[PBEsol on rescaled r²SCAN geometries] Ru (P63/mmc), Cu-C pair (Cu on Ru's site and interstitial C), 96-site supercell, 3.31 Å apart, sharing 3 host neighbours, C beside 6 Ru (remark: not checked against measurements): binding energy (positive if they attract) = 0.156 eV
[rev-vdW-DF2] an adlayer of NH2 on Al-terminated D023-ZrAl3(110), 1.47 nm² cell (remark: not checked against measurements; the surface itself rearranges; at best metastable in rev-vdW-DF2; lies above a mixture of thinner and denser layers in rev-vdW-DF2; may be far too high, as forms that rebuild the surface were set aside): mean formation energy per adsorbate (15.0 per nm², against NH3(g) and H2(g)) = -0.40 eV
[HSE06 on r²SCAN geometries] N-site-doped AlN (P63mc, [Se]/([Se]+[N]) = 6.25%, N_Se = 3.0×10²¹ cm⁻³), periodic array of neutral dopants, at the undoped r2SCAN lattice, no spin-orbit coupling (remark: not checked against measurements; the structure may be peculiar to so small a cell): mean energy of the minority-spin Se p level in the valence band (above the valence band edge) = -0.280 eV, bottom of the minority-spin Se p level in the valence band (above the valence band edge) = -0.49 eV, top of the minority-spin Se p level in the valence band (above the valence band edge) = -0.15 eV, filling of the minority-spin Se p level in the valence band = 100 %, share on Se of the minority-spin Se p level in the valence band = 29 %
[PBEsol at r²SCAN's lattice] corundum (Al2O3), Al self-interstitial (Al_i), charge +1, C3 symmetry: mean distance from Al to 3 O neighbours (for the defect's Al) = 1.951 Å